First-principles data

According to transition-state theory on rev-vdW-DF2//r2SCAN+rVV10, the reaction [C2H3O2]* + Ru(PhEt)(Et-chd) → [C2H3O2]Ru(PhEt)* + Et-chd (Ru(PhEt)(Et-chd) = (1-ethyl-1,4-cyclohexadiene)(ethylbenzene)ruthenium) at a full inhibitor layer of acetic acid (bound by AcOH → C2H3O2* + ½ H2; 7.6 per nm²) on clean Ru(0001) (in-plane cell area 1.57 nm², pressure of the gas 10 Pa) (remark: not checked against measurements; a higher saddle may lie on the way; from a constrained structure, not a true saddle; with estimated vibrations) has a log10 of the site-normalised net rate (s⁻¹) at 150 °C, parallel reactions not considered of -37.0, a log10 of the site-normalised net rate (s⁻¹) at 250 °C, parallel reactions not considered of -30.0 and a log10 of the site-normalised net rate (s⁻¹) at 350 °C, parallel reactions not considered of -25.2.

At the transition-state theory on rev-vdW-DF2//r2SCAN+rVV10 level, the reaction Hf(NMe2)4 → C8H23HfN4* + H* (by C-H scission; Hf(NMe2)4 = tetrakis(dimethylamido)hafnium) at a full inhibitor layer of butanoic acid (bound by nPrCOOH → C4H7O* + O* + ½ H2; 4.0 per nm²) on clean W(110) (in-plane cell area 1.48 nm², pressure of the gas 10 Pa) (remark: not checked against measurements; a product has no bond to the surface, and might desorb; an unconfirmed saddle; assumes that the H is carried off; with estimated vibrations) shows a log10 of the site-normalised net rate (s⁻¹) at 150 °C, parallel reactions not considered of -6.5, a log10 of the site-normalised net rate (s⁻¹) at 250 °C, parallel reactions not considered of -6.6 and a log10 of the site-normalised net rate (s⁻¹) at 350 °C, parallel reactions not considered of -6.6.

At the transition-state theory on HSE06-D3(BJ)//r2SCAN+rVV10 level, the reaction Ru(chd)(CO)2* + H2 → RuH(CO)2(chd·H)* (and then RuC8H10O2 leaves to the gas) on methylated amorphous SiO2 (a model of SiOCH), with 2.8 Si-CH3 and 1.4 OH per nm², carrying the product of Ru(chd)(CO)3 → Ru(chd)(CO)2* + CO (in-plane cell area 1.45 nm², pressure of the gas 10 Pa) (remark: not checked against measurements; an upper limit; one patch of a glass that a learned potential made; the slab may have a lower form) shows a log10 of the site-normalised net rate (s⁻¹) at 150 °C, parallel reactions not considered of -0.6, a log10 of the site-normalised net rate (s⁻¹) at 250 °C, parallel reactions not considered of 0.0, a log10 of the site-normalised net rate (s⁻¹) at 350 °C, parallel reactions not considered of 0.4 and a log10 of the site-normalised net rate (s⁻¹) at 450 °C, parallel reactions not considered of 0.7.

At the transition-state theory on optB88-vdW//r2SCAN+rVV10 level, the reaction OH* + H2 → H* + H2O on Ru(0001) surface covered by disordered RuO2 with 3.8 OH/nm² (Ru native-oxide model) (in-plane cell area 1.57 nm², pressure of the gas 10 Pa) (remark: r2SCAN+rVV10 missed its lab check on barriers; its electronic state is in doubt; one patch of a glass that a learned potential made) shows a log10 of the site-normalised net rate (s⁻¹) at 150 °C, parallel reactions not considered of -4.0, a log10 of the site-normalised net rate (s⁻¹) at 250 °C, parallel reactions not considered of -2.8, a log10 of the site-normalised net rate (s⁻¹) at 350 °C, parallel reactions not considered of -2.0 and a log10 of the site-normalised net rate (s⁻¹) at 450 °C, parallel reactions not considered of -1.4.

According to transition-state theory on HSE06-D3(BJ)//r2SCAN+rVV10, the reaction MoO2Br2 → MoO2Br* + Br* on amorphous HfO2 film surface with an areal OH density of 6.7/nm² (in-plane cell area 1.19 nm², pressure of the gas 10 Pa) (remark: r2SCAN+rVV10 missed its lab check on sticking probabilities; a lower path may exist; one patch of a glass that a learned potential made; other bonds change too; the product can fall back, so it assumes a further step that takes 1 s; the saddle may be that of another motion; with estimated vibrations) has a log10 of the site-normalised net rate (s⁻¹) at 150 °C, parallel reactions not considered of 0.1, a log10 of the site-normalised net rate (s⁻¹) at 250 °C, parallel reactions not considered of 0.2, a log10 of the site-normalised net rate (s⁻¹) at 350 °C, parallel reactions not considered of 0.2 and a log10 of the site-normalised net rate (s⁻¹) at 450 °C, parallel reactions not considered of -0.5.

According to transition-state theory on rev-vdW-DF2//r2SCAN+rVV10, the reaction [C4H10N]* + Ru(tmm)(CO)3 → [C4H10N]Ru(tmm)(CO)2* + CO (Ru(tmm)(CO)3 = tricarbonyl(trimethylenemethane)ruthenium) at a full inhibitor layer of butylamine (bound by BuNH2 → C4H10N* + ½ H2; 5.6 per nm²), less one molecule per cell, on bare TiN(100) (1.78 nm² cell, gas at 10 Pa) (remark: not checked against measurements; a higher saddle may lie on the way; a spectator ligand has slipped on or left its metal; an unconfirmed saddle; its electronic state is in doubt; the separated products may be too high; with estimated vibrations) has a log10 of the site-normalised net rate (s⁻¹) at 150 °C, parallel reactions not considered of -26.1, a log10 of the site-normalised net rate (s⁻¹) at 250 °C, parallel reactions not considered of -21.6 and a log10 of the site-normalised net rate (s⁻¹) at 350 °C, parallel reactions not considered of -18.6.

At the transition-state theory on optB88-vdW//r2SCAN+rVV10 level, the reaction O-H* + Ru(EtCp)2 → O-Ru(EtCp)* + EtCpH (Ru(EtCp)2 = bis(ethylcyclopentadienyl)ruthenium) at a full inhibitor layer of acetylacetone (enol) (bound by Hacac + OH* → C5H7O2* + H2O; 3.6 per nm²) on amorphous Al2O3 film surface with an areal OH density of 7.2/nm² (in-plane cell area 1.11 nm², pressure of the gas 10 Pa) (remark: not checked against measurements; crowded by its periodic images; from a constrained structure, not a true saddle; one patch of a glass that a learned potential made; the final products' energy is unknown; the slab has a lower form; with estimated vibrations) shows a log10 of the site-normalised net rate (s⁻¹) at 150 °C, parallel reactions not considered of -45.3, a log10 of the site-normalised net rate (s⁻¹) at 250 °C, parallel reactions not considered of -37.1 and a log10 of the site-normalised net rate (s⁻¹) at 350 °C, parallel reactions not considered of -31.5.

According to transition-state theory on rev-vdW-DF2//r2SCAN+rVV10, the reaction C6H6N* + H2O → aniline + OH* at a full inhibitor layer of aniline (bound by aniline + OH* → C6H6N* + H2O; 3.6 per nm²) on native cobalt oxide, modelled as wurtzite CoO(0001) with 5.7 bridging OH/nm² (in-plane cell area 1.40 nm², pressure of the gas 10 Pa) (remark: r2SCAN+rVV10 missed its lab check on layers' densities and losses; includes a rearrangement of the surface; this method nearly closes the oxide's gap) has a log10 of the site-normalised net rate (s⁻¹) at 150 °C, parallel reactions not considered of 1.9, a log10 of the site-normalised net rate (s⁻¹) at 250 °C, parallel reactions not considered of 2.7, a log10 of the site-normalised net rate (s⁻¹) at 350 °C, parallel reactions not considered of 3.3 and a log10 of the site-normalised net rate (s⁻¹) at 450 °C, parallel reactions not considered of 3.5.

According to transition-state theory on rev-vdW-DF2//r2SCAN+rVV10, the reaction N-H* + HfCl4 → N-HfCl3* + HCl at a full inhibitor layer of benzoic acid (bound by PhCOOH + NH2* → C7H5O2* + NH3; 4.3 per nm²) on amorphous Si3N4 with 4.3 NH2 and 4.3 NH per nm² (1.16 nm² cell, gas at 10 Pa) (remark: not checked against measurements; from a constrained structure, not a true saddle; its edge-sharing tetrahedra may be unusually reactive; one patch of a glass that a learned potential made; the final products' energy is unknown; the slab has a lower form; with estimated vibrations) has a log10 of the site-normalised net rate (s⁻¹) at 150 °C, parallel reactions not considered of -37.2, a log10 of the site-normalised net rate (s⁻¹) at 250 °C, parallel reactions not considered of -30.5 and a log10 of the site-normalised net rate (s⁻¹) at 350 °C, parallel reactions not considered of -25.9.

At the transition-state theory on r2SCAN+rVV10 level, the reaction MoCl5 → MoCl4* + Cl* at a full inhibitor layer of butyl(dimethylamino)dimethylsilane (bound by SiMe2(nBu)(NMe2) → SiC8H20N* + ½ H2; 2.0 per nm²), less one molecule per cell, on bare Mo(110) (1.54 nm² cell, gas at 10 Pa) (remark: not checked against measurements; from a constrained structure, not a true saddle; other bonds change too; with estimated vibrations) shows a log10 of the site-normalised net rate (s⁻¹) at 250 °C, parallel reactions not considered of 4.1, a log10 of the site-normalised net rate (s⁻¹) at 400 °C, parallel reactions not considered of 4.1 and a log10 of the site-normalised net rate (s⁻¹) at 550 °C, parallel reactions not considered of 4.0.

At the transition-state theory on HSE06-D3(BJ)//r2SCAN+rVV10 level, the reaction [C4H9S]* + MoCl5 → Cl* + [C4H9S]MoCl4 at a full inhibitor layer of butanethiol (bound by BuSH + OH* → C4H9S* + H2O; 2.7 per nm²) on amorphous TiO2 with 4.1 OH per nm² (1.46 nm² cell, gas at 10 Pa) (remark: not checked against measurements; from a constrained structure, not a true saddle; one patch of a glass that a learned potential made; the adsorbed product is only the whole precursor, with a bridging ligand; the products lie above the transition state; the separated products may be too high; with estimated vibrations) shows a log10 of the site-normalised net rate (s⁻¹) at 250 °C, parallel reactions not considered of 4.1, a log10 of the site-normalised net rate (s⁻¹) at 400 °C, parallel reactions not considered of 4.1 and a log10 of the site-normalised net rate (s⁻¹) at 550 °C, parallel reactions not considered of 4.0.

According to transition-state theory on r2SCAN+rVV10, the reaction Ru(EtCp)2 → C14H17Ru* + H* (by C-H scission; Ru(EtCp)2 = bis(ethylcyclopentadienyl)ruthenium) at a full inhibitor layer of pyridine (bound by pyridine → C5H4N* + ½ H2; 4.7 per nm²), less one molecule per cell, on clean Cu(111) (in-plane cell area 1.48 nm², pressure of the gas 10 Pa) (remark: not checked against measurements; an unconfirmed saddle; assumes that the H is carried off; with estimated vibrations) has a log10 of the site-normalised net rate (s⁻¹) at 150 °C, parallel reactions not considered of -12.5, a log10 of the site-normalised net rate (s⁻¹) at 250 °C, parallel reactions not considered of -10.3 and a log10 of the site-normalised net rate (s⁻¹) at 350 °C, parallel reactions not considered of -8.7.